Computed values

HSE06 run on (110)-oriented half-Heusler MgPdSb surface, t_film = 11.1 Å finished: computed band gap = 0.00 eV
BEEF-vdW run on Al1 Au1 Sr2 in R3m, neutral point defect V_Sr (site 2 of 2), 52-atom simulation cell, with respect to the elemental phases (remark: doubtful: it includes the strain energy of another functional's geometry) finished: formation energy = 1.75 eV
r2SCAN run on MgPd4Sn2 in R-3m, (0001) surface, 21.7 Å film finished: surface energy = 0.71 J/m²
r2SCAN run on Ag1 Bi1 Sn2 in P21/m, point defect In_Sn, substitution level 1/12 finished: density of states within about 0.4 eV of the Fermi level = 0.438 states/eV per atom